DFT results

Calculations on an O atom (bonded to 3 In and 1 Zn at 1.95 to 2.23 Å) in In-Ga-Zn oxide (amorphous, 5:1:3 metal atomic ratio) (defect-free, quenched sample 2) with LAK on r2SCAN geometries (remark: such values missed their lab check; a learned potential made the glass) yield a nuclear quadrupole coupling constant C_Q of ¹⁷O of 1.92 MHz.

Calculations on rock salt AlN with Ca on 4.17% of the cation sites and Ta on 2.08% of the cation sites (stress-free, one quasi-random Al45Ca2TaN48 cell) with r2SCAN+rVV10 yield a cell volume normalized per cation site of 17.07 Å^3.

With transition-state theory on optB88-vdW//r2SCAN+rVV10, we obtain for the reaction [C2H2N3]* + Ru(tmm)(CO)3 → [C2H2N3]Ru(tmm)(CO)2* + CO (Ru(tmm)(CO)3 = tricarbonyl(trimethylenemethane)ruthenium) at a full inhibitor layer of 1,2,4-triazole (bound by triazole → C2H2N3* + ½ H2; 5.6 per nm²) on bare TiN(100) surface (1.78 nm² cell, gas at 10 Pa) (remark: not checked against measurements; with estimated vibrations) an Arrhenius activation energy for desorption of the gaseous product at 250 °C of 0.33 eV and a log10(k_des/s⁻¹) of the gaseous product at 250 °C of 12.6.

With RPBE//rev-vdW-DF2, we obtain for the reaction SiHCl2* → SiCl2* + H* on Mo(110) (remark: further bonds break past the saddle) an activation barrier relative to the adsorbed reactant of 0.12 eV.

With RPBE//rev-vdW-DF2, we obtain for the reaction SiCl2N(C(CH3)(NCH3))(CH3)* → SiClN(C(CH3)(NCH3))(CH3)* + Cl* on Sc/Si-terminated ScSi(010) (axes c < a < b) (remark: not checked against measurements; the program warned about an electronic state) an energy of reaction with all species adsorbed separately of -1.00 eV.

Calculations on the N_O defect in a-In-Ga-O (In/Ga = 1/5) (at an O site originally bonded to Ga at 1.83 Å, Ga at 1.95 Å, Ga at 1.95 Å, Fermi level at the conduction band minimum, against ½N2 and ½O2) with HSE (remark: a learned potential made the glass; not checked against measurements, and a related check on crystals missed; a single hole may be bound too weakly; one site in one model) yield an energy of formation for charge state 0 of 4.56 eV.

With GGA-PBEsol, we obtain for wurtzite-structure Ga0.75Sc0.25N with 8.33% of its cation sites occupied by In (stress-free, one quasi-random Ga32Sc12In4N48 cell) (remark: not checked against measurements) a basal-plane static dielectric constant at fixed strain of 11.19 and a clamped static relative permittivity along the c axis of 13.44.

With rev-vdW-DF2, we obtain for free-standing 2H-MoSe2 monolayer with an adsorbed P atom (remark: the same atoms are lower as another defect; not checked against measurements) a formation energy when neutral (from black P) of 2.97 eV.

With r²SCAN, we obtain for V_O defect in the interface region of a-SiO2 on a-InGaZnO4, interface model 2 (3.2 Å into the amorphous InGaZnO4 from interface 1, at a site bonded to 2 Ga + 1 Zn) (remark: one site in one model; a metastable level in HSE06; the glass itself may hold the carrier; not converged with the cell's size; the same calculation in HSE06 missed its lab check) an E(+1/0) − EV, with EV of amorphous InGaZnO4 of 1.12 eV.

Calculations on gaseous Co(CO)(NO)(NCMe) (name: (acetonitrile)(carbonyl)(nitrosyl)cobalt) with PBE0-D3(BJ)//ωB97X-D3(BJ) (remark: not checked against measurements) yield a vertical ionization potential of 6.59 eV and an adiabatic ionization energy (AIE) of 6.38 eV.

With HSE06-D3//r2SCAN+rVV10, we obtain for SiMeCl3 adsorbed on Si(100)-(2×1), with one H on each dimer atom (coverage 0.85 per nm², intact) (remark: not checked against measurements) an adsorption energy (negative if bound) of -0.46 eV.

With r²SCAN, we obtain for an O vacancy occupied by two H in amorphous In-Ga-Zn oxide with In:Ga:Zn = 2:1:2 (remark: a learned potential made the glass; not checked against measurements; the RPA puts such levels lower in energy) a site-to-site variation (standard deviation) of the +2/0 defect level of 0.12 eV and a standard deviation among sites of the charge-state transition level (+2/0), after any energetically downhill hop in either charge state of 0.13 eV.

Calculations on BCl3 on Co(0001) with r2SCAN+rVV10//rev-vdW-DF2 (remark: the same calculation in rev-vdW-DF2 missed its lab check on binding energies) yield a harmonic-oscillator adsorption free energy at 10 Pa, 200 °C of -0.31 eV, a harmonic-oscillator adsorption free energy at 10 Pa, 300 °C of -0.07 eV and a harmonic-oscillator adsorption free energy at 10 Pa, 400 °C of 0.17 eV.

Calculations on gaseous Ir(thd)(CO) (name: carbonyl(2,2,6,6-tetramethyl-3,5-heptanedionato)iridium) with ωB97M-V//ωB97X-D3(BJ) yield a cation energy change on optimisation from the neutral molecule's geometry of -0.16 eV and an energy change of the anion on relaxation from the neutral geometry of -0.45 eV.

With r2SCAN+rVV10 on rescaled rev-vdW-DF2 geometries, we obtain for substitutional Ge at the Ru site 1.3 Å below the Al-terminated RuAl(100) surface (remark: the same calculation in rev-vdW-DF2 missed its lab check on pure metals; metastable, as the impurity lies lower away from the site) a substitution energy of Ge for Ru relative to bulk Ge and bulk Ru of 1.92 eV and a ΔE_seg (this site minus the equivalent site at 4.3 Å depth) of 1.11 eV.

With r2SCAN+rVV10, we obtain for H2O adsorbed on Ir(111), with a quarter layer of O in fcc hollows (2×2) (coverage 0.98 per nm², intact) (remark: not checked against measurements) an adsorption energy (negative if bound) of -0.90 eV.

With HSE, we obtain for O-site vacancy in an amorphous InGaZnO4 model cooled at 270 K/ps (168-atom sample no. 1) (remark: a learned potential made the glass; not checked against measurements; the RPA puts such levels lower in energy; corrected for the glass's own relaxation) a thermodynamic (+2/0) level measured downwards from the conduction band minimum, with the site optimized separately for each charge state of -0.20 eV.

Calculations on a SiF overlayer on the Si-terminated (011) face of PtSi (b < a < c axis setting) (1.58 nm² cell) with rev-vdW-DF2 (remark: not checked against measurements; the surface itself rearranges; at best metastable in rev-vdW-DF2; a forced packing, past saturation) yield an adlayer energy of formation normalized per adsorbate, 12.7 adsorbates per nm², reference gases HF, SiH4 and H2 of -0.99 eV.

With optB88-vdW//rev-vdW-DF2, we obtain for the reaction Ti(CH3CH(CH3)O)2* + H* → Ti(CH3CH(CH3)O)* + CH3CH(CH3)OH* on Al-terminated Al3Ti(110) (remark: this method puts whole depositions too far uphill) an energy of reaction with all species adsorbed separately of 1.74 eV.

With r2SCAN+rVV10//rev-vdW-DF2, we obtain for Si-terminated NiSi2(111): SiI2OC(CH3)(CHC(CH3)(O))* -> SiIOC(CH3)(CHC(CH3)(O))* + I* (remark: the same calculation in rev-vdW-DF2 missed its lab check) an activation barrier relative to the adsorbed reactant of 0.60 eV.

Calculations on the gas-phase dissociation Nb(NtBu)(NEt2)2 → Nb(NtBu)(NEt2) + NEt2 with ωB97M-V//ωB97X-D3(BJ) (remark: not checked against measurements; a ground state's spin is unsure) yield a BDE(0 K) of 3.95 eV.

With ωB97M-V/SMD//B3LYP-D4, we obtain for Si–O bond breaking by HF(aq) in the oxide of SiGe modeled as a Si(OH)3-OGe(OH)3 cluster (3 further explicit waters, etchant at 1 mol/L, associative path) (remark: this method missed its lab check) an electronic complexation energy (reactant complex minus separated reactants) of -53.2 kJ mol⁻¹, an Eel(TS1) − Eel(separated reactants) for Si–F bond formation with H transfer of -21.4 kJ mol⁻¹, a ΔE_elec of the first intermediate (adduct) vs. separated reactants of -46.7 kJ mol⁻¹, a ΔE_elec of the H-transfer transition state TS2 vs. separated reactants of -40.1 kJ mol⁻¹, an electronic energy of the adduct intermediate IM2 with respect to the separated reactants of -54.8 kJ mol⁻¹ and an electronic energy of the silicon–oxygen bond cleavage transition state (TS3) referenced to the infinitely separated reactants of -50.1 kJ mol⁻¹.

Calculations on the Cl_O defect in a-In-Ga-O (In/Ga = 1/2) (at an O site originally bonded to Ga at 1.86 Å, Ga at 1.87 Å, Ga at 2.06 Å) with r²SCAN (remark: a learned potential made the glass; not checked against measurements; one site in one model; in a larger cell the conduction band may take its electrons; includes a lasting rearrangement of the glass) yield a (+/-) defect level below the bottom of the conduction band of -0.96 eV.

Calculations on the N_O defect in a-In-Ga-Zn-O with a cation ratio of In:Ga:Zn = 2:3:1 (charge -1, as a nitride ion, with N bonded to Ga at 1.86 Å, Ga at 1.95 Å, In at 2.16 Å, In at 2.24 Å) with r²SCAN (remark: a learned potential made the glass) yield a highest harmonic vibrational frequency of the defect atoms (host fixed) of 731 cm⁻¹ and a Bader partial charge on that nitrogen of -1.61 e.